Simulation summary

Within CCSD(T)//ωB97X-D3(BJ), the gas-phase protolysis TaCl4F + HF → TaCl3F2 + HCl (remark: the same calculation in ωB97M-V missed its lab check on activation energies; its basis overbinds saddles with such heavy atoms, so the barrier is probably too low) is found to have an enthalpy of activation at 298 K (singlet pathway, from separated reactants) of -4.9 kJ mol⁻¹. Within r2SCAN-D4//ωB97X-D3(BJ), the gas-phase protolysis GaH2(CH3) + H2 → GaH3 + CH4 (remark: the same calculation in ωB97M-V missed its lab check on activation energies) is found to have an enthalpy of activation at 298 K (singlet pathway, from separated reactants) of 109.3 kJ mol⁻¹. the gas-phase ligand exchange PtH(CH3)(CO)2 + BH3 → PtH2(CO)2 + BH2CH3 was studied in ωB97M-V//ωB97X-D3(BJ) (remark: not checked against measurements), where its enthalpy of activation at 298 K (singlet pathway, from separated reactants) equals -0.6 kJ mol⁻¹. Within r2SCAN-D4//ωB97X-D3(BJ), RhCl₃ + SiH₂Cl₂ → RhHCl₂ + SiHCl₃ (gas-phase ligand exchange) (remark: not checked against measurements; a ground state's spin is unsure) is found to have an enthalpy of activation at 298 K (singlet pathway, from separated reactants) of -96.1 kJ mol⁻¹. the protonolysis reaction Co(CH₂CHCH₂)(CO)₃ + HN(CH₃)₂ → Co(N(CH₃)₂)(CO)₃ + CH₃CHCH₂ in the gas phase was studied in ωB97M-V//ωB97X-D3(BJ) (remark: this method missed its lab check on activation energies), where its enthalpy of activation at 298 K (singlet pathway, from separated reactants) equals 103.5 kJ mol⁻¹. the gas-phase proton-transfer reaction Ga(CH₃)₂(OH) + H₂O → Ga(CH₃)(OH)₂ + CH₄ was studied in CCSD(T)//ωB97X-D3(BJ) (remark: the same calculation in ωB97M-V missed its lab check on activation energies; its basis overbinds saddles with such heavy atoms, so the barrier is probably too low), where its enthalpy of activation at 298 K (singlet pathway, from separated reactants) equals 57.2 kJ mol⁻¹. Within PBE0-D3(BJ)//ωB97X-D3(BJ), the gas-phase protolysis Pt(CH3)(cod)Cl + HCl → Pt(cod)Cl2 + CH4 (cod: 1,5-cyclooctadiene) (remark: the same calculation in ωB97M-V missed its lab check on activation energies) is found to have an enthalpy of activation at 298 K (singlet pathway, from separated reactants) of 69.2 kJ mol⁻¹. Within PW6B95-D3(BJ)//ωB97X-D3(BJ), the gas-phase abstraction Cu(CH3NC(CH3)NCH3) + CH₃ → Cu(CH₃NC(CH₂)NCH₃) + CH₄ (Me-amd: N,N'-dimethylacetamidinate) (remark: the same calculation in ωB97M-V missed its lab check on activation energies) is found to have a ΔH‡ (298 K, doublet path, vs. separated reactants) of 32.5 kJ mol⁻¹. the gas-phase protolysis Mo(CH2CHCH2)Cp(CO)2 + (CH3)3CNH2 → Mo((CH3)3CNH)Cp(CO)2 + CH3CHCH2 was studied in PBE0-D3(BJ)//ωB97X-D3(BJ) (remark: the same calculation in ωB97M-V missed its lab check on activation energies), where its enthalpy of activation at 298 K (singlet pathway, from separated reactants) equals 115.3 kJ mol⁻¹. the gas-phase protolysis GeH(OH)3 + H2O → Ge(OH)4 + H2 was studied in CCSD(T)//ωB97X-D3(BJ) (remark: the same calculation in ωB97M-V missed its lab check on activation energies; its basis overbinds saddles with such heavy atoms, so the barrier is probably too low), where its enthalpy of activation at 298 K (singlet pathway, from separated reactants) equals 154.7 kJ mol⁻¹. Within PW6B95-D3(BJ)//ωB97X-D3(BJ), RuOF₄ + SiH₂Cl₂ → RuH(O)F₃ + SiHCl₂F (gas-phase ligand exchange) (remark: not checked against measurements) is found to have an enthalpy of activation at 298 K (singlet pathway, from separated reactants) of 40.8 kJ mol⁻¹. Within PBE0-D3(BJ)//ωB97X-D3(BJ), the gas-phase ligand exchange Cu(iPr-amd) + SiH(CH3)3 → CuH + Si(CH3)3(N(C(CH3)(NCH(CH3)2))(CH(CH3)2)) (iPr-amd: N,N'-diisopropylacetamidinate) (remark: not checked against measurements; the saddle lies below the separated products) is found to have an enthalpy of activation at 298 K (singlet pathway, from separated reactants) of -0.3 kJ mol⁻¹. the protonolysis reaction ZrCl₄ + HN(CH₃)₂ → Zr(N(CH₃)₂)Cl₃ + HCl in the gas phase was studied in PW6B95-D3(BJ)//ωB97X-D3(BJ) (remark: the same calculation in ωB97M-V missed its lab check on activation energies; the saddle lies below the separated products), where its enthalpy of activation at 298 K (singlet pathway, from separated reactants) equals 55.7 kJ mol⁻¹. Within CCSD(T)//ωB97X-D3(BJ), the formation of IrH(CH₃O)Cl(CO)₃ from IrCl(CO)₃ and CH₃OH by gas-phase oxidative addition (remark: the same calculation in ωB97M-V missed its lab check on activation energies; its basis overbinds saddles with such heavy atoms, so the barrier is probably too low) is found to have an enthalpy of activation at 298 K (singlet pathway, from separated reactants) of 161.3 kJ mol⁻¹. Within PBE0-D3(BJ)//ωB97X-D3(BJ), the protonolysis reaction Co(CH₂CHCH₂)(CO)₃ + (CH₃)₂NNH₂ → Co(CH₃N(CH₃)NH)(CO)₃ + CH₃CHCH₂ in the gas phase (remark: the same calculation in ωB97M-V missed its lab check on activation energies) is found to have an enthalpy of activation at 298 K (singlet pathway, from separated reactants) of 80.4 kJ mol⁻¹. the gas-phase ligand exchange Hf(N(CH3)2)3Cp + AlCl3 → Hf(N(CH3)2)3Cl + AlCpCl2 was studied in PBE0-D3(BJ)//ωB97X-D3(BJ) (remark: not checked against measurements; the saddle lies below the separated products), where its enthalpy of activation at 298 K (singlet pathway, from separated reactants) equals -65.7 kJ mol⁻¹. Within r2SCAN-D4//ωB97X-D3(BJ), the gas-phase protolysis SiHCl(CH3)2 + HCl → SiHCl2CH3 + CH4 (remark: the same calculation in ωB97M-V missed its lab check on activation energies) is found to have an enthalpy of activation at 298 K (singlet pathway, from separated reactants) of 134.6 kJ mol⁻¹. the gas-phase insertion TaH3Cp2 + SiH2 → TaH2(SiH3)Cp2 was studied in r2SCAN-D4//ωB97X-D3(BJ) (remark: the same calculation in ωB97M-V missed its lab check on activation energies), where its enthalpy of activation at 298 K (singlet pathway, from separated reactants) equals -129.3 kJ mol⁻¹. TiHF₃ + SiH₄ → TiH₂F₂ + SiH₃F (gas-phase ligand exchange) was studied in CCSD(T)//ωB97X-D3(BJ) (remark: not checked against measurements; the saddle lies below the separated products; its basis overbinds saddles with such heavy atoms, so the barrier is probably too low), where its enthalpy of activation at 298 K (singlet pathway, from separated reactants) equals 80.4 kJ mol⁻¹. Within PBE0-D3(BJ)//ωB97X-D3(BJ), the gas-phase oxidative addition Ru(CH2CHCHCH2)(CO)2 + H2O → RuH(CH2CHCHCH2)(OH)(CO)2 (remark: the same calculation in ωB97M-V missed its lab check on activation energies; part of the path wasn't followed, so the barrier may be higher) is found to have an enthalpy of activation at 298 K (singlet pathway, from separated reactants) of 101.2 kJ mol⁻¹. Within ωB97M-V//ωB97X-D3(BJ), the gas-phase silylation Ni(Me-amd)2 + Si2H6 → Ni(Me-amd)(SiH3) + SiH3N(C(CH3)(NCH3))(CH3) (Me-amd: N,N'-dimethylacetamidinate) (remark: not checked against measurements; the saddle lies below the separated products; a far lower saddle may exist) is found to have a ΔH‡ (298 K, triplet path, vs. separated reactants) of 49.9 kJ mol⁻¹. the homogeneous gas reaction Al(CH₃)₂Cl + Br → Al(CH₂)(CH₃)Cl + HBr (abstraction by Br) was studied in PW6B95-D3(BJ)//ωB97X-D3(BJ) (remark: the same calculation in ωB97M-V missed its lab check on activation energies; the saddle lies below the separated products), where its ΔH‡ (298 K, doublet path, vs. separated reactants) equals 29.4 kJ mol⁻¹. Within PBE0-D3(BJ)//ωB97X-D3(BJ), the gas-phase protolysis Ni(CH2CHCH2)Cp + HBr → Ni(CH2CHCH2)Br + CpH (remark: the same calculation in ωB97M-V missed its lab check on activation energies) is found to have an enthalpy of activation at 298 K (singlet pathway, from separated reactants) of 30.3 kJ mol⁻¹. the gas-phase proton-transfer reaction AlH(CH₃)₂ + H₂O₂ → AlH(CH₃)(OOH) + CH₄ was studied in PBE0-D3(BJ)//ωB97X-D3(BJ) (remark: the same calculation in ωB97M-V missed its lab check on activation energies), where its enthalpy of activation at 298 K (singlet pathway, from separated reactants) equals -16.2 kJ mol⁻¹. SiH₂I₂ + SiCl(CH₃)₃ → SiH₂ClI + SiI(CH₃)₃ (gas-phase ligand exchange) was studied in PBE0-D3(BJ)//ωB97X-D3(BJ) (remark: not checked against measurements), where its enthalpy of activation at 298 K (singlet pathway, from separated reactants) equals 154.1 kJ mol⁻¹. the gas-phase proton-transfer reaction SnH₃(CH₃) + H₂ → SnH₄ + CH₄ was studied in r2SCAN-D4//ωB97X-D3(BJ) (remark: the same calculation in ωB97M-V missed its lab check on activation energies), where its enthalpy of activation at 298 K (singlet pathway, from separated reactants) equals 269.4 kJ mol⁻¹. Within r2SCAN-D4//ωB97X-D3(BJ), the gas-phase proton-transfer reaction SiClI₃ + HI → SiI₄ + HCl (remark: the same calculation in ωB97M-V missed its lab check on activation energies) is found to have an enthalpy of activation at 298 K (singlet pathway, from separated reactants) of 159.4 kJ mol⁻¹. the gas-phase protolysis Ta(CH3)3Cl2 + CH3C(O)OH → Ta(CH3C(O)O)(CH3)3Cl + HCl was studied in r2SCAN-D4//ωB97X-D3(BJ) (remark: the same calculation in ωB97M-V missed its lab check on activation energies; the saddle lies below the separated products), where its enthalpy of activation at 298 K (singlet pathway, from separated reactants) equals -14.3 kJ mol⁻¹. Within ωB97M-V//ωB97X-D3(BJ), the gas-phase abstraction Ru(MeCp)2 + NH2 → Ru(cyclo[C(CH2)CHCHCHCH])(MeCp) + NH3 (remark: this method missed its lab check on activation energies) is found to have a ΔH‡ (298 K, doublet path, vs. separated reactants) of 26.9 kJ mol⁻¹. the gas-phase ligand exchange SiH₃N(CH₃)₂ + CH₃SH → SiH₂(N(CH₃)₂)(SCH₃) + H₂ was studied in r2SCAN-D4//ωB97X-D3(BJ) (remark: the same calculation in ωB97M-V missed its lab check on activation energies), where its enthalpy of activation at 298 K (singlet pathway, from separated reactants) equals 129.8 kJ mol⁻¹. Within PW6B95-D3(BJ)//ωB97X-D3(BJ), the gas-phase silylation VCl4 + SiHCl3 → V(SiCl3)Cl3 + HCl (remark: not checked against measurements; spin-contaminated) is found to have a ΔH‡ (298 K, doublet path, vs. separated reactants) of 166.2 kJ mol⁻¹. Within r2SCAN-D4//ωB97X-D3(BJ), the gas-phase addition OsO4 + HBr → OsO3(OH)Br (remark: not checked against measurements) is found to have an enthalpy of activation at 298 K (singlet pathway, from separated reactants) of 60.5 kJ mol⁻¹.